Crystal	Symmetry	Functional	Remark	Formation energy [eV per atom]
Ca2UCdO6	Fm-3m, no. 225	PBEsol	-	-2.46
FeCo2Pb	Fm-3m, no. 225	PBEsol	-	0.35
Mg2Zn3S3Te2	R3m, no. 160	HSE06	-	-1.01
SrMg2InGe	I4mm	MS-B86bl	doubtful: it includes the strain energy of another functional's geometry	-0.40
Ti2CdCl4	C2/m, no. 12	PBEsol	-	-1.28
AgCu2AsSO3	Cm, no. 8	MACE-MPA-0 (machine-learned potential)	-	-0.64
NbZrB2	Amm2	OFR2	-	-0.77
Ti4MoCo	Cmmm, no. 65	HSE06	-	-0.05
Hf4CO	Pmm2, no. 25	MACE-MPA-0 (machine-learned potential)	-	-1.27
LaRhPtSi2	P4/nmm, no. 129	BLYP	doubtful: it includes the strain energy of another functional's geometry	-0.96
MnCo2Pd	P3m1, no. 156	PBEsol	-	0.17
TiAg2Al	Fm-3m, no. 225	LDA	doubtful: it includes the strain energy of another functional's geometry	-0.13